* Au3 Zr1 in Pmmn: DFT-r2SCAN density of states within about 0.2 eV of the Fermi level 0.463 states/eV per atom
* Ag5 Cu1, (010) film, film thickness ca. 8 Å, Miller–Bravais indices {11-20} in the hexagonal parent, Au substitution at the outermost Ag positions: DFT-r2SCAN density of states within about 0.2 eV of the Fermi level 0.273 states/eV per atom